According to r2SCAN meta-GGA, a free-standing 1.17 nm thick (110) film of Ta (space group Im-3m) (5 atomic layers) has an optimized spacing between layers 1 and 2, counted from the top surface of 2.228 Å, an optimized spacing between layers 2 and 3, counted from the top surface of 2.338 Å and an optimized spacing between layers 3 and 4, counted from the top surface of 2.338 Å.
According to DFT (PBEsol), a freestanding 2.99-nm-thick (110)-oriented thin film of CoAl (space group Pm-3m, #221) (number of atomic layers N = 15) has an optimized spacing between layers 1 and 2, counted from the top surface of 2.012 Å, an optimized spacing between layers 2 and 3, counted from the top surface of 1.991 Å and an optimized spacing between layers 3 and 4, counted from the top surface of 1.996 Å.
At the r2SCAN meta-GGA level, a freestanding 0.72-nm-thick (0001)-oriented thin film of TaN (space group P-6m2, #187) (thickness 5 atomic layers, two Ta-terminated surfaces, plus an ordered top-side O adlayer, areal density 6.7 at./nm²) shows an optimized spacing between layers 1 and 2, counted from the top surface of 1.477 Å, an optimized spacing between layers 2 and 3, counted from the top surface of 1.429 Å and an optimized spacing between layers 3 and 4, counted from the top surface of 1.420 Å.
At the r2SCAN meta-GGA level, a freestanding 0.54-nm-thick (010)-oriented thin film of TiSi (space group Pnma, #62) (number of atomic layers N = 3) shows an optimized spacing between layers 1 and 2, counted from the top surface of 1.796 Å and an optimized spacing between layers 2 and 3, counted from the top surface of 1.796 Å.
At the r2SCAN meta-GGA level, a freestanding 0.77-nm-thick (100)-oriented thin film of Ir (space group Fm-3m, #225) (4 atomic planes, ordered array of 6.7 O adatoms per nm² on the upper surface) shows an optimized spacing between layers 1 and 2, counted from the top surface of 1.911 Å, an optimized spacing between layers 2 and 3, counted from the top surface of 1.945 Å and an optimized spacing between layers 3 and 4, counted from the top surface of 1.822 Å.
At the r2SCAN meta-GGA level, a freestanding 0.76-nm-thick (110)-oriented thin film of Cu (space group Fm-3m, #225) (6 atomic planes, ordered array of 5.5 N adatoms per nm² on the upper surface) (remark: the adsorbed layer is unstable against desorbing as molecules) shows an optimized spacing between layers 1 and 2, counted from the top surface of 1.214 Å, an optimized spacing between layers 2 and 3, counted from the top surface of 1.333 Å and an optimized spacing between layers 3 and 4, counted from the top surface of 1.216 Å.
At the r2SCAN meta-GGA level, a freestanding 0.46-nm-thick (100)-oriented thin film of ZrN (space group Fm-3m, #225) (number of atomic layers N = 2) shows an optimized spacing between layers 1 and 2, counted from the top surface of 2.231 Å.
According to r2SCAN meta-GGA, a freestanding 0.61-nm-thick (111)-oriented thin film of CoSi2 (space group Fm-3m, #225) (6 atomic layers, Si termination top and bottom, bulk-truncated d_12(Si–Co) = 0.77 Å) has an optimized spacing between layers 1 and 2, counted from the top surface of 0.674 Å, an optimized spacing between layers 2 and 3, counted from the top surface of 0.793 Å and an optimized spacing between layers 3 and 4, counted from the top surface of 1.497 Å.
At the r2SCAN meta-GGA level, a freestanding 1.17-nm-thick (110)-oriented thin film of Au (space group Fm-3m, #225) (number of atomic layers N = 8) shows an optimized spacing between layers 1 and 2, counted from the top surface of 1.252 Å, an optimized spacing between layers 2 and 3, counted from the top surface of 1.595 Å and an optimized spacing between layers 3 and 4, counted from the top surface of 1.399 Å.
According to r2SCAN meta-GGA, a freestanding 1.36-nm-thick (110)-oriented thin film of WSi2 (space group I4/mmm, #139) (number of atomic layers N = 6) has an optimized spacing between layers 1 and 2, counted from the top surface of 2.250 Å, an optimized spacing between layers 2 and 3, counted from the top surface of 2.278 Å and an optimized spacing between layers 3 and 4, counted from the top surface of 2.269 Å.
According to r2SCAN meta-GGA, a freestanding 1.98-nm-thick (110)-oriented thin film of CuAl2 (space group I4/mcm, #140) (19 atomic layers, Al termination top and bottom, bulk-truncated d_12(Al–Cu) = 0.77 Å) has an optimized spacing between layers 1 and 2, counted from the top surface of 0.484 Å, an optimized spacing between layers 2 and 3, counted from the top surface of 0.712 Å and an optimized spacing between layers 3 and 4, counted from the top surface of 1.402 Å.
According to r2SCAN meta-GGA, a freestanding 0.84-nm-thick (10-10)-oriented thin film of MoP (space group P-6m2, #187) (6 atomic layers thick, inequivalent surfaces, P termination on top) has an optimized spacing between layers 1 and 2, counted from the top surface of 1.019 Å, an optimized spacing between layers 2 and 3, counted from the top surface of 1.836 Å and an optimized spacing between layers 3 and 4, counted from the top surface of 0.964 Å.